Crystal; Space group; System; Functional; Result
BaCu2Te2; Pnma; -; AMSET without the carriers' screening of phonons (r2SCAN's bands fitted to HSE06's, with spin-orbit coupling); "Fröhlich scattering fraction for electrons in the impurity-free crystal at 600 K 98 %; AMSET n-type PF_best/PF_worst at 600 K and the optimal doping for the best axis 7.5; maximum n-type power factor along the best axis at 600 K (AMSET) 20.4 μW/(cm K²); electrical conductivity σ calculated with AMSET for 10¹⁹ cm⁻³ electron doping at 600 K 35 S/cm; AMSET-calculated mobility at 600 K for an electron concentration of 10¹⁹ cm⁻³ 22 cm²/(V s)"
BiGa2S4; P4/nnc; -; AMSET without the carriers' screening of phonons (r2SCAN's bands fitted to HSE06's, with spin-orbit coupling); "Fröhlich scattering fraction for electrons in the impurity-free crystal at 600 K 95 %; AMSET n-type PF_best/PF_worst at 600 K and the optimal doping for the best axis 1.2; maximum n-type power factor along the best axis at 600 K (AMSET) 1.2 μW/(cm K²); electrical conductivity σ calculated with AMSET for 10¹⁹ cm⁻³ electron doping at 600 K 1 S/cm; AMSET-calculated mobility at 600 K for an electron concentration of 10¹⁹ cm⁻³ 1 cm²/(V s)"
Cu2S4SnTl2; Ibam; -; AMSET without the carriers' screening of phonons (r2SCAN's bands fitted to HSE06's, with spin-orbit coupling); "Fröhlich scattering fraction for electrons in the impurity-free crystal at 600 K 99 %; AMSET n-type PF_best/PF_worst at 600 K and the optimal doping for the best axis 3.5; maximum n-type power factor along the best axis at 600 K (AMSET) 3.9 μW/(cm K²); electrical conductivity σ calculated with AMSET for 10¹⁹ cm⁻³ electron doping at 600 K 18 S/cm; AMSET-calculated mobility at 600 K for an electron concentration of 10¹⁹ cm⁻³ 12 cm²/(V s)"
ZnAlAsSe; R3m; -; AMSET without the carriers' screening of phonons (r2SCAN's bands fitted to HSE06's, with spin-orbit coupling); "Fröhlich scattering fraction for electrons in the impurity-free crystal at 600 K 97 %; AMSET n-type PF_best/PF_worst at 600 K and the optimal doping for the best axis 1.1; maximum n-type power factor along the best axis at 600 K (AMSET) 6.7 μW/(cm K²); electrical conductivity σ calculated with AMSET for 10¹⁹ cm⁻³ electron doping at 600 K 232 S/cm; AMSET-calculated mobility at 600 K for an electron concentration of 10¹⁹ cm⁻³ 145 cm²/(V s)"
AlBaFO4Sr2; I4/mcm; -; AMSET without the carriers' screening of phonons (r2SCAN's bands fitted to HSE06's, with spin-orbit coupling); "Fröhlich scattering fraction for electrons in the impurity-free crystal at 600 K 99 %; AMSET n-type PF_best/PF_worst at 600 K and the optimal doping for the best axis 1.6; maximum n-type power factor along the best axis at 600 K (AMSET) 4.6 μW/(cm K²); electrical conductivity σ calculated with AMSET for 10¹⁹ cm⁻³ electron doping at 600 K 9 S/cm; AMSET-calculated mobility at 600 K for an electron concentration of 10¹⁹ cm⁻³ 5 cm²/(V s)"
InSiSe3; P-31m; -; AMSET without the carriers' screening of phonons (r2SCAN's bands fitted to HSE06's, with spin-orbit coupling); "Fröhlich scattering fraction for electrons in the impurity-free crystal at 600 K 97 %; AMSET n-type PF_best/PF_worst at 600 K and the optimal doping for the best axis 1.2; maximum n-type power factor along the best axis at 600 K (AMSET) 4.9 μW/(cm K²); electrical conductivity σ calculated with AMSET for 10¹⁹ cm⁻³ electron doping at 600 K 148 S/cm; AMSET-calculated mobility at 600 K for an electron concentration of 10¹⁹ cm⁻³ 93 cm²/(V s)"
CdMg2Te3; Cc; -; AMSET without the carriers' screening of phonons (r2SCAN's bands fitted to HSE06's, with spin-orbit coupling); "Fröhlich scattering fraction for electrons in the impurity-free crystal at 600 K 96 %; AMSET n-type PF_best/PF_worst at 600 K and the optimal doping for the best axis 1.0; maximum n-type power factor along the best axis at 600 K (AMSET) 3.8 μW/(cm K²); electrical conductivity σ calculated with AMSET for 10¹⁹ cm⁻³ electron doping at 600 K 115 S/cm; AMSET-calculated mobility at 600 K for an electron concentration of 10¹⁹ cm⁻³ 72 cm²/(V s)"
rhombohedral ZnIn2S4; R3m; -; AMSET without the carriers' screening of phonons (r2SCAN's bands fitted to HSE06's, with spin-orbit coupling); "Fröhlich scattering fraction for electrons in the impurity-free crystal at 600 K 93 %; AMSET n-type PF_best/PF_worst at 600 K and the optimal doping for the best axis 1.0; maximum n-type power factor along the best axis at 600 K (AMSET) 3.1 μW/(cm K²); electrical conductivity σ calculated with AMSET for 10¹⁹ cm⁻³ electron doping at 600 K 82 S/cm; AMSET-calculated mobility at 600 K for an electron concentration of 10¹⁹ cm⁻³ 51 cm²/(V s)"
Cd2InLiTe4; I-42m; -; AMSET without the carriers' screening of phonons (r2SCAN's bands fitted to HSE06's, with spin-orbit coupling); "Fröhlich scattering fraction for electrons in the impurity-free crystal at 600 K 96 %; AMSET n-type PF_best/PF_worst at 600 K and the optimal doping for the best axis 1.2; maximum n-type power factor along the best axis at 600 K (AMSET) 3.9 μW/(cm K²); electrical conductivity σ calculated with AMSET for 10¹⁹ cm⁻³ electron doping at 600 K 126 S/cm; AMSET-calculated mobility at 600 K for an electron concentration of 10¹⁹ cm⁻³ 79 cm²/(V s)"
CaZn2As2; P-3m1; -; AMSET without the carriers' screening of phonons (r2SCAN's bands fitted to HSE06's, with spin-orbit coupling); "Fröhlich scattering fraction for electrons in the impurity-free crystal at 600 K 88 %; AMSET n-type PF_best/PF_worst at 600 K and the optimal doping for the best axis 7.1; maximum n-type power factor along the best axis at 600 K (AMSET) 46.9 μW/(cm K²); electrical conductivity σ calculated with AMSET for 10¹⁹ cm⁻³ electron doping at 600 K 113 S/cm; AMSET-calculated mobility at 600 K for an electron concentration of 10¹⁹ cm⁻³ 71 cm²/(V s)"
AgK2Sb; Cmcm; -; AMSET without the carriers' screening of phonons (r2SCAN's bands fitted to HSE06's, with spin-orbit coupling); "Fröhlich scattering fraction for electrons in the impurity-free crystal at 600 K 98 %; AMSET n-type PF_best/PF_worst at 600 K and the optimal doping for the best axis 4.5; maximum n-type power factor along the best axis at 600 K (AMSET) 9.6 μW/(cm K²); electrical conductivity σ calculated with AMSET for 10¹⁹ cm⁻³ electron doping at 600 K 28 S/cm; AMSET-calculated mobility at 600 K for an electron concentration of 10¹⁹ cm⁻³ 17 cm²/(V s)"
Ag2In2S3Se; C2; -; AMSET without the carriers' screening of phonons (r2SCAN's bands fitted to HSE06's, with spin-orbit coupling); "Fröhlich scattering fraction for electrons in the impurity-free crystal at 600 K 92 %; AMSET n-type PF_best/PF_worst at 600 K and the optimal doping for the best axis 1.1; maximum n-type power factor along the best axis at 600 K (AMSET) 4.7 μW/(cm K²); electrical conductivity σ calculated with AMSET for 10¹⁹ cm⁻³ electron doping at 600 K 157 S/cm; AMSET-calculated mobility at 600 K for an electron concentration of 10¹⁹ cm⁻³ 98 cm²/(V s)"
LiAlSi; F-43m; -; AMSET without the carriers' screening of phonons (r2SCAN's bands fitted to HSE06's, with spin-orbit coupling); "Fröhlich scattering fraction for electrons in the impurity-free crystal at 600 K 78 %; AMSET n-type PF_best/PF_worst at 600 K and the optimal doping for the best axis 1.0; maximum n-type power factor along the best axis at 600 K (AMSET) 41.4 μW/(cm K²); electrical conductivity σ calculated with AMSET for 10¹⁹ cm⁻³ electron doping at 600 K 257 S/cm; AMSET-calculated mobility at 600 K for an electron concentration of 10¹⁹ cm⁻³ 160 cm²/(V s)"
AsAuS; Pca2_1; -; AMSET without the carriers' screening of phonons (r2SCAN's bands fitted to HSE06's, with spin-orbit coupling); "Fröhlich scattering fraction for electrons in the impurity-free crystal at 600 K 89 %; AMSET n-type PF_best/PF_worst at 600 K and the optimal doping for the best axis 4.9; maximum n-type power factor along the best axis at 600 K (AMSET) 48.8 μW/(cm K²); electrical conductivity σ calculated with AMSET for 10¹⁹ cm⁻³ electron doping at 600 K 136 S/cm; AMSET-calculated mobility at 600 K for an electron concentration of 10¹⁹ cm⁻³ 85 cm²/(V s)"
CdCu2S2Se2Si; C2; -; AMSET without the carriers' screening of phonons (r2SCAN's bands fitted to HSE06's, with spin-orbit coupling); "Fröhlich scattering fraction for electrons in the impurity-free crystal at 600 K 94 %; AMSET n-type PF_best/PF_worst at 600 K and the optimal doping for the best axis 1.2; maximum n-type power factor along the best axis at 600 K (AMSET) 5.6 μW/(cm K²); electrical conductivity σ calculated with AMSET for 10¹⁹ cm⁻³ electron doping at 600 K 141 S/cm; AMSET-calculated mobility at 600 K for an electron concentration of 10¹⁹ cm⁻³ 88 cm²/(V s)"
FeSbS; P21/c; -; AMSET without the carriers' screening of phonons (r2SCAN's bands fitted to HSE06's, with spin-orbit coupling); "Fröhlich scattering fraction for electrons in the impurity-free crystal at 600 K 79 %; AMSET n-type PF_best/PF_worst at 600 K and the optimal doping for the best axis 2.7; maximum n-type power factor along the best axis at 600 K (AMSET) 72.1 μW/(cm K²); electrical conductivity σ calculated with AMSET for 10¹⁹ cm⁻³ electron doping at 600 K 10 S/cm; AMSET-calculated mobility at 600 K for an electron concentration of 10¹⁹ cm⁻³ 6 cm²/(V s)"
Se4TaTl3; I-43m; -; AMSET without the carriers' screening of phonons (r2SCAN's bands fitted to HSE06's, with spin-orbit coupling); "Fröhlich scattering fraction for electrons in the impurity-free crystal at 600 K 95 %; AMSET n-type PF_best/PF_worst at 600 K and the optimal doping for the best axis 1.0; maximum n-type power factor along the best axis at 600 K (AMSET) 9.3 μW/(cm K²); electrical conductivity σ calculated with AMSET for 10¹⁹ cm⁻³ electron doping at 600 K 7 S/cm; AMSET-calculated mobility at 600 K for an electron concentration of 10¹⁹ cm⁻³ 4 cm²/(V s)"
Ag2S3Te; Cc; -; AMSET without the carriers' screening of phonons (r2SCAN's bands fitted to HSE06's, with spin-orbit coupling); "Fröhlich scattering fraction for electrons in the impurity-free crystal at 600 K 85 %; AMSET n-type PF_best/PF_worst at 600 K and the optimal doping for the best axis 2.1; maximum n-type power factor along the best axis at 600 K (AMSET) 12.0 μW/(cm K²); electrical conductivity σ calculated with AMSET for 10¹⁹ cm⁻³ electron doping at 600 K 15 S/cm; AMSET-calculated mobility at 600 K for an electron concentration of 10¹⁹ cm⁻³ 9 cm²/(V s)"
AlGeTe3; P-31m; -; AMSET without the carriers' screening of phonons (r2SCAN's bands fitted to HSE06's, with spin-orbit coupling); "Fröhlich scattering fraction for electrons in the impurity-free crystal at 600 K 85 %; AMSET n-type PF_best/PF_worst at 600 K and the optimal doping for the best axis 2.7; maximum n-type power factor along the best axis at 600 K (AMSET) 51.2 μW/(cm K²); electrical conductivity σ calculated with AMSET for 10¹⁹ cm⁻³ electron doping at 600 K 63 S/cm; AMSET-calculated mobility at 600 K for an electron concentration of 10¹⁹ cm⁻³ 39 cm²/(V s)"
Cu2SiTe3; Cc; temperature: 600, carriers: electrons, doping: 19; DFT (r2SCAN); "Fröhlich scattering fraction for electrons in the impurity-free crystal at 600 K 50 %; intrinsic electron–polar-phonon scattering rate at 600 K 20.6 per ps; electrical conductivity σ calculated with AMSET for 10¹⁹ cm⁻³ electron doping at 600 K 85 S/cm; electron DP constant 4.5 eV; high-frequency dielectric constant used as input to AMSET 14.6"
Cd4Se3Te; P-43m; -; AMSET without the carriers' screening of phonons (r2SCAN's bands fitted to HSE06's, with spin-orbit coupling); "Fröhlich scattering fraction for electrons in the impurity-free crystal at 600 K 97 %; AMSET n-type PF_best/PF_worst at 600 K and the optimal doping for the best axis 1.0; maximum n-type power factor along the best axis at 600 K (AMSET) 3.9 μW/(cm K²); electrical conductivity σ calculated with AMSET for 10¹⁹ cm⁻³ electron doping at 600 K 216 S/cm; AMSET-calculated mobility at 600 K for an electron concentration of 10¹⁹ cm⁻³ 135 cm²/(V s)"
sulvanite Cu3NbTe4; -; temperature: 600, carriers: electrons, doping: 19; DFT (r2SCAN); "Fröhlich scattering fraction for electrons in the impurity-free crystal at 600 K 79 %; intrinsic electron–polar-phonon scattering rate at 600 K 23.7 per ps; electrical conductivity σ calculated with AMSET for 10¹⁹ cm⁻³ electron doping at 600 K 45 S/cm; electron DP constant 1.9 eV; high-frequency dielectric constant used as input to AMSET 9.0; ε_static as supplied to AMSET 9.3"
Al2GeTe; I-42d; -; AMSET without the carriers' screening of phonons (r2SCAN's bands fitted to HSE06's, with spin-orbit coupling); "Fröhlich scattering fraction for electrons in the impurity-free crystal at 600 K 89 %; AMSET n-type PF_best/PF_worst at 600 K and the optimal doping for the best axis 1.6; maximum n-type power factor along the best axis at 600 K (AMSET) 35.2 μW/(cm K²); electrical conductivity σ calculated with AMSET for 10¹⁹ cm⁻³ electron doping at 600 K 111 S/cm; AMSET-calculated mobility at 600 K for an electron concentration of 10¹⁹ cm⁻³ 70 cm²/(V s)"
BC4LiN4; P-43m; -; AMSET without the carriers' screening of phonons (r2SCAN's bands fitted to HSE06's, with spin-orbit coupling); "Fröhlich scattering fraction for electrons in the impurity-free crystal at 600 K 94 %; AMSET n-type PF_best/PF_worst at 600 K and the optimal doping for the best axis 1.0; maximum n-type power factor along the best axis at 600 K (AMSET) 5.0 μW/(cm K²); electrical conductivity σ calculated with AMSET for 10¹⁹ cm⁻³ electron doping at 600 K 1 S/cm; AMSET-calculated mobility at 600 K for an electron concentration of 10¹⁹ cm⁻³ 1 cm²/(V s)"